DFT results

Crystal & System & Theory & Remark & ΔE_mix vs. isostructural 2D Mo2SeS3 and 2D Mo2Te3Se [meV per atom] \\
\hline
ordered MoTeSe0.5S0.5 & atomically thin sheet & sX-LDA & doubtful: it includes the strain energy of another functional's geometry & -0.698 \\